First-principles data

According to optB88-vdW//r2SCAN+rVV10, the reaction Ru(tmm)(CO)3 → Ru(tmm)(CO)2* + CO* (Ru(tmm)(CO)3 = tricarbonyl(trimethylenemethane)ruthenium) at a full inhibitor layer of isopropanol (bound by iPrOH → C3H7O* + ½ H2; 3.8 per nm²) on bare Ru(0001) (1.57 nm² cell) (remark: not checked against measurements; the inhibitors move aside, over an unknown barrier) has a reaction energy (from the separated reactants to the adsorbed products) of -1.33 eV.
According to rev-vdW-DF2, the conversion of adsorbed CH3C(CH2)N and adsorbed oxygen into adsorbed CH3C(CH)N and adsorbed OH on Mo(110) (remark: not checked against measurements) has a reaction energy (each species adsorbed separately) of 0.71 eV.
According to r2SCAN+rVV10, the reaction Hf(NMe2)4 → C8H23HfN4* + H* (by C-H scission; Hf(NMe2)4 = tetrakis(dimethylamido)hafnium) at a full inhibitor layer of chlorotrimethylsilane (bound by SiMe3Cl → SiC3H9* + Cl*; 2.0 per nm²) on clean W(110) (slab cell with a surface area of 1.48 nm²) (remark: not checked against measurements; a product has no bond to the surface, and might desorb; the inhibitors move aside, over an unknown barrier) has a reaction energy (from the separated reactants to the adsorbed products) of -0.34 eV.
According to optB88-vdW//r2SCAN+rVV10, the reaction [C11H19O2]* + Hf(NMe2)4 → NMe2* + [C11H19O2]Hf(NMe2)3 (Hf(NMe2)4 = tetrakis(dimethylamido)hafnium) at a full inhibitor layer of 2,2,6,6-tetramethyl-3,5-heptanedione (enol) (bound by Hthd + OH* → C11H19O2* + H2O; 1.4 per nm²) on non-crystalline SiO2 with 4.1 surface OH groups per square nanometer (slab cell with a surface area of 1.45 nm²) (remark: not checked against measurements; one patch of a glass that a learned potential made; the reference layer relaxed to a lower form; the slab has a lower form) has a reaction energy (from the separated reactants to the adsorbed products) of -1.37 eV and a reaction energy (from the separated reactants to the separated products) of -0.56 eV.
According to RPBE//rev-vdW-DF2, the reaction CHCHCHCHCHCO* + O* → CCHCHCHCHCO* + OH* on Rh(111) (remark: not checked against measurements) has a reaction energy (each species adsorbed separately) of 0.09 eV.